Computed values

LAK on r2SCAN geometries gives a Zn atom (bonded to 5 O at 1.98 to 2.35 Å) in amorphous oxide of Ga and Zn in the atomic ratio 1:1 (sample 5, generated by quenching, no defect introduced) (remark: such values missed their lab check; a learned potential made the glass) a ⁶⁷Zn C_Q of -23.2 MHz.

r2SCAN molecular dynamics gives one impact of a neutral 15 eV Ar atom on bare Si0.5Ge0.5(100), with buckled dimers (p(2×2)) (incident along the normal, aimed at a point 0.1 Å from the middle of the widest gap between the top atoms, on a line that passes 0.51 Å from Ge 2.9 Å below the top and 1.52 Å from Ge 4.3 Å below the top, slab at 0 K, depths below the host's highest atom, negative above it) (remark: one trajectory, not a mean) a kinetic energy (KE) of the substrate atoms at a simulation time of 48.7 fs of 2.52 eV, a kinetic energy (KE) of the substrate atoms at a simulation time of 63.6 fs of 5.21 eV, a kinetic energy (KE) of the substrate atoms at a simulation time of 91.8 fs of 4.00 eV, a kinetic energy (KE) of the substrate atoms at a simulation time of 121.5 fs of 2.51 eV, a kinetic energy (KE) of the substrate atoms at a simulation time of 161 fs of 1.81 eV and a kinetic energy (KE) of the substrate atoms at a simulation time of 186.6 fs of 2.75 eV.

rev-vdW-DF2 predicts that an ordered monolayer of the carboxylic acid C7H5F9O2 (R-COOH → RCOO* + ½ H2, R = 1H,1H,2H,2H-perfluorohexyl) on bare (110) surface of NiAl (molecules packed at 2.47 per nm², 2 to a cell) (remark: this kind of calculation missed its lab check; such changes were mostly too negative) has a work function shift ΔΦ on coating of -0.93 eV.

HSE predicts that Ga on Zn's site next to a vacancy of Zn in wurtzite ZnO [P63mc] (in its lowest form at each charge) (remark: not checked against measurements) has an E(+1/0) - E$_{VBM}$ of 0.47 eV, a pressure derivative of the (+1/0) level position above the valence-band maximum of -21 meV/GPa and a pressure coefficient of the (+1/0) transition level relative to the conduction band, as depth below the CBM of 37 meV/GPa.

rev-vdW-DF2 predicts that the band of the twist of NH2 bonded to Hf and Si (mixed with the wag of NH2 bonded to Hf and Si; 2 modes per cell) at the reacting site before the step N-H* + N-HfCl3* → (N)2HfCl2* + HCl (earlier: HfCl4 binds at N-H and loses Cl as HCl) on β-Si3N4(0001) with 6.0 NH2 and 6.0 NH per nm² (1.5 nm² cell) (remark: not checked against measurements) has an absolute IR intensity A per cell (E-field perpendicular to the surface) of 12 km/mol.

G0W0@ωB97X-D3(BJ)//ωB97X-D3(BJ) gives gaseous Ti(NH2)2 (name: diamidotitanium) (remark: not checked against measurements) an IE of occupied level 1, numbered from the top with degenerate levels merged of 6.4 eV, an IE of occupied level 2, numbered from the top with degenerate levels merged of 7.4 eV, an IE of occupied level 3, numbered from the top with degenerate levels merged of 9.1 eV, an IE of occupied level 4, numbered from the top with degenerate levels merged of 9.4 eV, an IE of occupied level 5, numbered from the top with degenerate levels merged of 12.0 eV and an IE of occupied level 6, numbered from the top with degenerate levels merged of 12.8 eV.

TASK on r2SCAN geometries gives F-43m BAs with [Sn_B] = 1.1×10²¹ cm⁻³ (3.12% of B sites) (periodically doped with neutral impurities, r2SCAN cell parameters from before doping, excluding SOC) (remark: not checked against measurements) a penetration of the Fermi level into the conduction band of 0.281 eV.

DD-PBE0 on HSE06 geometries predicts that Ga$_\text{Zr}$–F$_\text{O}$ in baddeleyite (zirconium dioxide) (charge +1, spin 1/2, on the O site with 3 Zr at a mean 2.09 Å, about C1 symmetry, nucleus: F with 2 Zr at 2.10 to 2.12 Å and 1 Ga at 2.40 Å, part of the defect, 2.78 Å from the atom with the most spin) (remark: a lower, rearranged state exists) has a Fermi contact hyperfine constant for ¹⁹F of -3.47 MHz, a ¹⁹F dipolar hyperfine coupling T (A∥ = A$_{iso}$ + 2T) of 4.18 MHz and a spin density integrated over the atom's Voronoi cell of 0.000 electrons.

PW6B95-D3(BJ)//ωB97X-D3(BJ) gives the gas-phase ligand-exchange reaction WH$_{3}$(O)Cl + SiH$_{4}$ → WH$_{4}$(O) + SiH$_{3}$Cl (remark: not checked against measurements; the saddle lies below the separated products) an enthalpy of the singlet transition state relative to the separated reactants at 298 K of 64.7 kJ/mol.

r2SCAN+rVV10//rev-vdW-DF2 gives the reaction Ni(tmeda)Cl2* → Ni(CH3N(CH2)CH2CH2N(CH3)CH3)Cl2* + H* on Ni/Si-terminated NiSi(111) precovered with 5.2 Cl per nm² (1.54 nm² cell, tmeda: tetramethylethylenediamine) (remark: the same calculation in rev-vdW-DF2 missed its lab check on clean surfaces' barriers; the layer rearranges into a higher form than its reference, and a lower one may exist; the search may have missed a lower arrangement of the layer; may be bound too weakly, as this method favours another spin; it binds differently on the clean surface) a difference in gas-referenced transition-state energy between the covered and clean surfaces (covered − clean) of 1.63 eV.

r2SCAN+rVV10 gives Br-adsorbed Si(111) (θ = 7.8 Br/nm², clean starting surface: 2×2 with adatoms and rest atoms) (lateral cell area of 1.53 nm²) (remark: a rebuilt layer, which a real surface needn't reach; from a provisional projection) an avg. ICOHP (Si–Si back bonds, intact), before modification, surface Si binding 1 added Br of -5.07 eV and an average back-bond ICOHP to Si after surface modification (unbroken bonds, surface Si with 1 added Br) of -5.54 eV.

r2SCAN+rVV10 gives F2 adsorbed on hydroxylated monoclinic HfO2(001), with 7.6 bridging OH per nm² (coverage 0.95 per nm², intact) (remark: at best metastable, as a reacted form is lower in r2SCAN+rVV10) a surface deformation energy of 0.02 eV, an adsorbate strain energy (distortion/interaction analysis) of 0.06 eV, an interaction energy between the distorted adsorbate and distorted surface of -0.30 eV, a nonlocal dispersion component of E$_{ads}$ of -0.07 eV, a zero-point energy change upon adsorption (ΔZPE) of 0.01 eV and a highest normal-mode wavenumber of the adsorbate in the harmonic approximation of 762 1/cm.

PBEsol on HSE06 geometries predicts that Mg$_\text{Ga}$–Al$_\text{Ga}$ in wurtzite gallium(III) nitride (charge 0, spin 1/2, about C1 symmetry, nucleus: Ga with 4 N at 1.91 to 1.96 Å, 5.0 Å from the atom with the most spin) (remark: may not be the lowest state of this charge; not fully relaxed; the cell is far too small for this state; not a gapped ground state in this method) has a ⁶⁹Ga quadrupolar coupling constant C$_{Q}$ of -10.7 MHz and a spin density integrated over the atom's Voronoi cell of 0.001 electrons.

rev-vdW-DF2 predicts that Rh(CH$_{2}$CHCH$_{2}$)(CO)/Rh(100) (remark: this method missed its lab check) has a formation energy referenced to solid Rh and gas-phase CH$_{4}$, H$_{2}$O and H$_{2}$ of 3.07 eV.

r2SCAN+rVV10 with PBEsol's Born charges and ε∞ gives rock-salt MgO:Y with 2 Y_Mg and 1 Mg vacancy in 16 formula units (lowest-energy configuration found, zero stress, space group C2, pseudocubic axes a ≤ b ≤ c, single-domain response at 0 K and constant strain) (remark: not checked against measurements; r2SCAN+rVV10 misses the rise in permittivity seen in real (Be,Mg)O films) a ΔD/(ε$_{0}$ ΔE) along c between E = ±1 MV/cm of 13.9, a c-axis induced polarization at E = 1 MV/cm of 1.14 μC/cm² and a W$_{st}$ (1 MV/cm, E ∥ c) of 0.57 J/cm³.

rev-vdW-DF2 predicts that an ordered monolayer of the amine C4H11N (R-NH2 → RNH2*, R = butyl) on bare (110) surface of RuO$_{2}$ (molecules packed at 2.55 per nm², 1 to a cell) (remark: not checked against measurements; r2SCAN+rVV10's magnetism here may be an artefact) has a work function of the unfunctionalized surface of 5.67 eV.